At the r²SCAN level, the (10-10) surface of CaLa2Te3 [P-3m1] (15.5 Å film) shows a surface formation energy of 0.95 J m-2.
According to HSE06, the (100) surface of Hf2CrSi2 [P4/mbm] (12.8 Å film) (remark: doubtful: it includes the strain energy of another functional's geometry) has a surface formation energy of 1.51 J m-2.
According to HSE06, the (001) facet of rubidium ozonide (RbO₃) [P2₁/c, No. 14] (11.2 Å slab) (remark: doubtful: it includes the strain energy of another functional's geometry) has a surface formation energy of -0.07 J m-2.
According to mBEEF, a (100)-oriented As1 Co1 Hf1 Zr1 surface [P2₁/m, No. 11] (9.9 Å slab) (remark: doubtful: it includes the strain energy of another functional's geometry) has a surface formation energy of 1.46 J m-2.
According to LDA, a (10-10)-oriented Hf1 Sn1 Zr1 surface [P-62m, No. 189] (20.0 Å slab) (remark: doubtful: it includes the strain energy of another functional's geometry) has a surface formation energy of 2.06 J m-2.
At the rMS-RPBEl level, a (110)-oriented Ag1 Au4 surface [C2/m, No. 12] (3.4 Å slab) (remark: doubtful: it includes the strain energy of another functional's geometry) shows a surface formation energy of 1.03 J m-2.
At the r2SCAN+D3(BJ) level, the (100) surface of Ti2NbGe2 [P4/mbm] (10.2 Å film) shows a surface formation energy of 2.83 J m-2.
According to HSE06, a (001)-oriented Mo1 W6 surface [I4/mmm, No. 139] (11.0 Å slab) (remark: doubtful: it includes the strain energy of another functional's geometry) has a surface formation energy of 4.64 J m-2.